First-principles data

Formula  Theory  Remark  Result
PtAl(100)/TaN(10-11) [P-62m] interface  r2SCAN+rVV10  -  work of separation 2.49 J/m²; d_min (film–substrate) 1.86 Å; V_CPD 0.496 eV
1L GaTe/Co(10-10) interface  r2SCAN+rVV10  -  energy per unit area to separate the interface into unrelaxed slabs 1.04 J/m²; interlayer spacing at the contact 2.26 Å; work function Φ of the contact 4.82 eV; vacuum level change (sheet-covered minus bare surface) -0.650 eV
In0.5Ga0.5Sb/In0.375Al0.375Ga0.25As0.5Sb0.5 on GaSb(001)  HSE06 + SOC  -  CBM of In0.375Al0.375Ga0.25As0.5Sb0.5 relative to In0.5Ga0.5Sb -0.0364 eV; VBM of In0.5Ga0.5Sb relative to In0.375Al0.375Ga0.25As0.5Sb0.5 0.548 eV; calculated band gap Eg of In0.5Ga0.5Sb 0.328 eV; calculated band gap Eg of In0.375Al0.375Ga0.25As0.5Sb0.5 0.839 eV
YOF(0001)/BaMg2Sb2(0001) interface  r2SCAN+rVV10  -  work of separation 0.378 J/m²; d_min (film–substrate) 2.08 Å; interface dipole Δ -1.04 eV
HfO2(010) [Pbca] on a GaF3(01-12) substrate  r2SCAN+rVV10 with HSE06 band edges  -  VBM of HfO2 relative to GaF3 2.56 eV; CBM of HfO2 relative to GaF3 0.810 eV
In(101)/LaRh(111) interface, coincidence cell 4  r2SCAN+rVV10  -  work of separation 1.92 J/m²; d_min (film–substrate) 2.66 Å; V_CPD 0.769 eV
MoSi2(001)/rhombohedral MoS2(0001) interface  r2SCAN+rVV10  this method failed a lab check: work of separation  work of separation 0.551 J/m²
AlTi4N3(0001)/La2O2Te(101) interface  r2SCAN+rVV10  -  d_min (film–substrate) 2.06 Å; interface dipole Δ 3.85 eV